DFT results

DFT (r2SCAN) gives hafnium replacing scandium (14-fold site) in rhombohedral Rh₄Sc₃Zn (R3̄m) (1 in every 12 substituted) an a-axis length of 4.462 angstrom, a c-axis lattice parameter of 21.80 angstrom, a mean dopant-site bond length (CN = 14) of 2.914 angstrom and a change in average atomic volume of 0.268 %.